Formula, Symmetry, System, Method, Remark, Result
MoF₆ on am-HfO₂ with a surface OH concentration of 6.7×10¹⁴ cm⁻², -, "adsorbed as the whole molecule, 0.84 per square nanometre", r2SCAN+rVV10, "partly dissociated, with a bond stretched by over 18%; one small patch, and a learned potential made the glass; a bond of the surface opens", surface deformation energy 5.57 eV; adsorbate strain energy (distortion/interaction analysis) 4.49 eV; interaction energy between the distorted adsorbate and distorted surface -12.25 eV; non-local dispersion part of the adsorption energy -0.40 eV
diamond cubic Si, -, "palladium substitutional, charge +1, spin 1/2, about C3v symmetry, nucleus: Pd with 4 Si at 2.38 to 2.40 Å, part of the defect, 2.4 Å from the atom with the most spin", PBEsol on HSE06 geometries, "transition-metal guests' couplings missed their lab check; the orbital term is left out, and may be large", isotropic ¹⁰⁵Pd hyperfine coupling a -4.14 MHz; axial term (A∥ − a)/2 of the hyperfine interaction with the palladium-105 nucleus -18.5 MHz
aqueous HF + H₃PO₄ etch step that breaks the Si-O bond of the SiO₂ model cluster Si(OH)₃-OSi(OH)₃, -, "3 additional explicit water molecules, 1 M preassociated etchant, associative pathway", PBE0-D3(BJ)/SMD//B3LYP-D4, this method missed its lab check, "Gibbs energy of activation at 25 °C taken as the largest increase from the reactants or any preceding minimum 54.4 kJ/mol; log₁₀(k_TST/s⁻¹) per bond (25 °C, [preassociated etchant] = 1 M) 3.3"
amorphous Al₂O₃ with 7.2 OH/nm², -, "reaction PH3 → PH2* + H* (with the H going to the surface's O), 1.11 nm² supercell, gas pressure 10 Pa", transition-state theory on ωB97M-V//r2SCAN+rVV10, r2SCAN+rVV10 missed its lab check on sticking probabilities; includes a surface proton's move; one patch of a glass that a learned potential made; other bonds change too; the slab has a lower form, "Arrhenius activation energy of the reaction from the adsorbed state at 250 °C 1.42 eV; log10 of the surface reaction rate constant relative to the adsorbed state, k in s⁻¹, T = 250 °C -1.4; log10 of the forward rate per site in s⁻¹ at 250 °C, ignoring the reverse reaction -8.1"
"bond-breaking step Si₂H₆* → SiH₃SiH₂* + H* on chlorine-precovered rhodium (111), 4.0 Cl nm⁻²", -, A = 1.01 nm², RPBE//rev-vdW-DF2, "it may split as it lands; the saddle is mainly another motion than the bond's breaking; the reactant is unbound in this method, so this means little", activation barrier relative to the adsorbed reactant 0.09 eV
InGaZnO₄, "P2/m, monoclinic", "hafnium-for-indium substitution neighboring a lithium-for-zinc substitution, Ga and Zn ordered in rows, charge 0, on the In site with 6 O at 2.17 to 2.23 Å, atom: Li with 5 O at 1.97 to 2.28 Å, part of the defect", HSE06 ΔSCF on r2SCAN geometries, "such values missed their lab check, which had only other elements", Li 1s XPS chemical shift vs. Li on the Zn site (q = -1) 0.42 eV
Ga₂O₃ with an amorphous structure, -, "O atom (bonded to 3 Ga; 2.91 Å from the defect) at an O vacancy (charge +2; the missing O was bonded to 3 Ga; nearest metals Ga at 1.7 Å, Ga at 2.0 Å, Ga at 2.0 Å, Ga at 3.0 Å and Ga at 3.5 Å)", HSE06 on r2SCAN geometries, such values missed their lab check; a learned potential made the glass; includes a lasting rearrangement of the glass, ¹⁷O quadrupolar coupling constant C_Q 6.65 MHz
gas-phase reaction Se(NEtMe)2 → SeH(NEtMe) + MeN=CHMe, -, -, ωB97M-V//PBE0-D3(BJ), not checked against measurements, "ΔrH(298 K) 30.9 kJ/mol; ΔG (298 K, 1 bar) -23 kJ/mol; ΔG (500 K, 1 bar) -63 kJ/mol; ΔG (700 K, 1 bar) -103 kJ/mol"
amorphous ternary oxide containing gallium and zinc in a mole ratio of 5 to 1, -, "O atom (bonded to 3 Ga; 3.59 Å from the defect) at interstitial H (charge -1; as a hydroxyl; nearest metals Zn at 2.4 Å, Ga at 2.4 Å, Ga at 2.9 Å, Ga at 3.1 Å and Ga at 3.6 Å)", r2SCAN meta-GGA, "such values missed their lab check; a learned potential made the glass; metals trap two of the electrons, and in HSE06 such forms are almost never as stable as charge +1; includes a lasting rearrangement of the glass", ¹⁷O quadrupolar coupling constant C_Q 6.14 MHz; η (EFG) 0.52
clean (110) facet of Mo, -, "tetrakis(dimethylamido)hafnium adsorbed on a full inhibitor layer of acetic acid (bound by AcOH → C2H3O* + O* + ½ H2; 3.9 per nm²), supercell area of 1.54 nm²", r2SCAN+rVV10, -, shortest distance from the molecule's H to an inhibitor's O 2.42 Å; Hf height of the precursor above the pristine layer's top heavy atom 2.8 Å; net Bader charge of the adsorbed molecule 0.03 e
WC-type TaN, -, "Bᵢ migration, path: the lowest for long-range travel within one plane", RPBE, a rival form or path lies close; not checked against measurements, "lowest eigenvalue of the saddle-point elastic dipole tensor relative to the orientation-averaged ground state (positive for lattice expansion) -20.9 eV; intermediate principal value of the saddle-point elastic dipole tensor relative to the orientation-averaged ground state (positive = expansive) -2.8 eV; maximum eigenvalue of the elastic dipole difference P_saddle − ⟨Pgs⟩, with ⟨ ⟩ the average over orientations (positive = expansive) 6.5 eV"
neutral Cu atom interacting with a neutral Re atom in vacuum, -, "b = 0 trajectory on the lowest electronic state found, as a function of relative translational energy", scalar-relativistic MP2, "not checked against measurements; lacks spin-orbit coupling, which matters here", classical turning point at 1 eV 1.918 Å; classical turning point at 3 eV 1.791 Å; classical turning point at 30 eV 1.341 Å
dissociation step SiF(a) → F(a) + Si(a) on a C54-type TiSi₂(111) slab terminated by Si, -, -, optB88-vdW//rev-vdW-DF2, the same calculation in rev-vdW-DF2 missed its lab check; the surface itself rearranges, activation barrier relative to the adsorbed reactant 0.89 eV
the reaction CHCCH* → CHC* + CH* on Si-terminated CoSi2(111), -, -, optB88-vdW//rev-vdW-DF2, the same calculation in rev-vdW-DF2 missed its lab check, activation barrier relative to the adsorbed reactant 1.32 eV
gaseous SiCl3(NMe2)⁻, -, "doublet, anion of: trichloro(dimethylamino)silane", ωB97X-D3(BJ), -, shortest centre–ligand Si–Cl bond distance 2.121 Å; longest Si(center)–Cl(ligand) distance 2.286 Å; Si-N internuclear distance 1.744 Å; smallest Cl–Si–Cl bond angle 96 degrees; largest angle subtended at Si by two Cl atoms 155 degrees; smallest angle between Si–Cl and Si–N bonds at the same Si atom 97 degrees
hexagonal GaN, -, "oxygen-for-nitrogen substitution neighboring the nitrogen vacancy, q = 0", r2SCAN meta-GGA, -, average partial charge from Bader analysis of 2 nitrogen atoms 3.5 Å away from the defect center -1.59 e; net Bader charge of one nitrogen atom located 3.9 Å from the centre of the defect -1.59 e; average partial charge from Bader analysis of 2 nitrogen atoms 4.1 Å away from the defect center -1.61 e; net Bader charge of one nitrogen atom located 4.4 Å from the centre of the defect -1.61 e; average partial charge from Bader analysis of 2 nitrogen atoms 4.5 Å away from the defect center -1.62 e; average partial charge from Bader analysis of 2 nitrogen atoms 4.8 Å away from the defect center -1.61 e
an SnS-type monolayer of SnTe, -, "at +2% strain along the armchair axis with the other axis held, uniform polarization reversal at fixed lattice", r2SCAN+rVV10, not checked against measurements, polarization switching barrier 31.15 meV per 4-atom cell
Pd vacancy in amorphous Pd₇₈Cu₆Si₁₆, -, mean value over the sites sampled, RPBE on r2SCAN geometries, not checked against measurements; a learned potential made the glass; sites were chosen for an easy hop of the host's atom, vacancy hopping barrier through exchange with a neighbouring Pd atom 0.28 eV
gas-phase reaction TiCl3(O2CH) → TiCl3 + O2CH, -, -, PBE0-D3(BJ), -, smallest Ti-O interatomic distance to the leaving ligand in the reactant 2.014 Å; longest Ti-O bond length to the leaving ligand in the reactant 2.129 Å; sum of Wiberg-Mayer bond orders to the leaving ligand 0.87; Bader charge of the leaving ligand in the reactant -0.62 e; non-ZPE-corrected dissociation energy to fragments in their unrelaxed geometries 435 kJ/mol
gas-phase reaction ReCp(CO)3 → ReCp(CO)2 + CO, -, -, PBE0-D3(BJ), not checked against measurements, "bond dissociation enthalpy, ΔH_298 304.7 kJ/mol; reaction entropy change at 298 K, 1 bar 150 J/(mol K)"
gaseous SiMe3(NC4H8), -, name: trimethyl(pyrrolidino)silane, binary-encounter-Bethe (BEB) theory on Hartree-Fock orbitals with an ωB97M-V threshold, not checked against measurements, Maxwellian-averaged ionization rate coefficient at an electron temperature of 2 eV 6e-16 m³/s; Maxwellian-averaged ionization rate coefficient at an electron temperature of 3 eV 4.5e-15 m³/s; Maxwellian-averaged ionization rate coefficient at an electron temperature of 5 eV 2.9e-14 m³/s; Maxwellian-averaged ionization rate coefficient at an electron temperature of 10 eV 1.6e-13 m³/s
dissociation of IrCl₃⁻ into IrCl₂⁻ and Cl in the gas phase, -, -, ωB97M-V//ωB97X-D3(BJ), not checked against measurements; a ground state's spin is unsure, dissociation energy at 0 K 2.85 eV
amorphous ternary oxide containing indium and gallium in a mole ratio of 1 to 1, -, "Ga atom (bonded to 4 O; 2.54 Å from the defect) at an O vacancy (charge +2; the missing O was bonded to 2 In and 1 Ga; nearest metals In at 2.1 Å, Ga at 2.5 Å, In at 2.6 Å, In at 3.2 Å and In at 3.3 Å)", LAK on r2SCAN geometries, such values missed their lab check; a learned potential made the glass; includes a lasting rearrangement of the glass, ⁷¹Ga quadrupolar coupling constant C_Q -12.8 MHz
wurtzite AlN, "P6₃mc, hexagonal", "iron-for-aluminum substitution, charge state 0, 5 unpaired spins", HSE06 hybrid DFT, -, Fe self-force constant along the softest principal axis 18.0 eV/Å²; on-site force constant of Fe along the intermediate principal axis 20.3 eV/Å²; largest eigenvalue of the on-site force-constant matrix of Fe 20.3 eV/Å²
amorphous SiO₂ with 4.1 OH/nm², -, "reaction C6H4N3* + H2O → benzotriazole + OH* at a full inhibitor layer of benzotriazole (bound by benzotriazole + OH* → C6H4N3* + H2O; 2.1 per nm²), 1.45 nm² supercell, gas pressure 10 Pa", transition-state theory on ωB97M-V//r2SCAN+rVV10, r2SCAN+rVV10 missed its lab check on layers' densities and losses; a higher saddle may lie on the way; one patch of a glass that a learned potential made; the slab has a lower form, "Arrhenius activation energy of the reaction from the adsorbed state at 250 °C 0.68 eV; log10 of the surface reaction rate constant relative to the adsorbed state, k in s⁻¹, T = 250 °C 6.1; log10 of the back-reaction rate constant in s⁻¹ at 250 °C 1.4; base-10 logarithm of the reactive sticking coefficient, 250 °C -5.0"
"In-Ga-Zn oxide (amorphous, 2:1:1 metal atomic ratio)", -, "In atom (bonded to 6 O at 2.08 to 2.37 Å), defect-free quenched configuration #5", r2SCAN with semicore states, "such values missed their lab check, which had only other elements; a learned potential made the glass", C_Q(¹¹⁵In) 202 MHz
tetragonal Mo5Si3, I4/mcm, r2SCAN structure, PBEsol + Boltzmann transport with a constant mean free path, the same calculation in r2SCAN missed its lab check, Hall carrier concentration nH at 295 K (from the magnitude of the mean RH) 2.99 ×10²² cm⁻³; carrier Hall mobility normalised to a mean free path of 1 nm at 295 K 1.33 cm2/V·s
HfOsGe, "P-62m, hexagonal", structure optimized with r2SCAN, HSE06 hybrid DFT, -, "ρλ along the a axis at constant λ 44.2 ×10⁻¹⁶ Ω m²; resistivity–mean free path product for transport along c, constant-λ approximation 7.36 ×10⁻¹⁶ Ω m²; resistivity-mean free path product ρλ in the constant-λ approximation (from the orientationally averaged conductivity) 16.6 ×10⁻¹⁶ Ω m²"
the reaction CH3NC(CH3)NCH2* + O* → CH3NC(CH3)NCH* + OH* on Ir(111), -, -, harmonic transition-state theory on RPBE//rev-vdW-DF2, -, log10 of the forward rate constant in site⁻¹ s⁻¹ at 200 °C and unit coverages 0.4; log10 of the forward rate constant in site⁻¹ s⁻¹ at 300 °C and unit coverages 2.6; log10 of the forward rate constant in site⁻¹ s⁻¹ at 400 °C and unit coverages 4.2; log10 of the reverse reaction rate per site in s⁻¹ at unit coverages and 300 °C 5.3
6-atom iridium nucleus on the graphene surface, -, "most favorable adsorption geometry found, cluster unreacted with the surface", r2SCAN+rVV10, this method missed its lab check, "average adatom–adatom binding energy per atom of the cluster, isolated-adatom reference (positive = attractive) 3.07 eV; energy to remove one atom from the cluster as an isolated adatom 4.53 eV; per-atom energy with the bulk metal as zero 3.33 eV; average energy per atom needed to remove all atoms of the cluster from the surface to vacuum as free atoms 4.24 eV; reaction energy for dissociation into adsorbed fragments of 4 and 2 atoms 5.08 eV; reaction energy for dissociation into adsorbed fragments of 3 and 3 atoms 5.28 eV"
loss of H⁺ from [Mn(HO₂)(H₂O)₅]⁺ to give [Mn(HO₂)(OH)(H₂O)₄] in water, -, "ligand, in any protonation state: peroxide", ωB97M-V/C-PCM//B3LYP-D4 with no outer waters and a literature proton hydration energy, the same calculation in ωB97M-V/SMD missed its lab check, pKa value at 25 °C 11.7
Ti₂N, "P4₂/mnm, tetragonal", germanium-for-nitrogen substitution, optB86b-vdW on r2SCAN geometries, not checked against measurements, dissolution energy of Ge with bulk Ge and N₂ as reference states 6.11 eV